First-principles data

Q: What does r2SCAN+U give for MgFeVP4O14 in P1?
A: The largest on-site spin moment (sphere-integrated) is 4.00 μ_B.

Task: estimate the r2SCAN+U+rVV10 result for VDyKCl6 in P-31c.
Answer: occupation n_3p per K atom 6.0, normalized first moment of the occupied K 3p projected density of states about the VBM -13.11 eV, occupation n_5d per Dy atom 1.6, occupation n_3d per V atom 3.6, normalized first moment of the occupied V 3d projected density of states about the VBM -0.82 eV and occupation n_3p per Cl atom 5.5